DFT results

We ran PBEsol on In2SnF6 (space group C2/m) and found that its atomic volume is 18.1 Å^3/atom.

We ran SevenNet-0 (machine-learned potential) on AcMnTeO6 (space group #163) and found that its atomic volume is 14.9 Å^3/atom.

When GaSb (space group #225) is calculated with PBEsol, the atomic volume is 23.1 Å^3/atom.

We ran PET-OMat-S (machine-learned potential) on Fe5Al6 (space group Immm) (-0.5% biaxial strain in the (010) plane) and found that its atomic volume is 12.9 Å^3/atom.

When InB3N4 (space group #38) (+1.5% biaxial strain in the (010) plane) is calculated with HSE06, the atomic volume is 9.9 Å^3/atom.

When FeCu2Ga (space group #123) is calculated with r2SCAN (remark: doubtful), the atomic volume is 12.2 Å^3/atom.

When Xe (space group #194) (at 6 GPa) is calculated with HSE06+D3, the atomic volume is 39.5 Å^3/atom.

We ran r2SCAN on ordered TiTa0.5Nb0.5Co6 (space group #123) (-0.8% uniaxial strain along [100]) and found that its atomic volume is 11.4 Å^3/atom.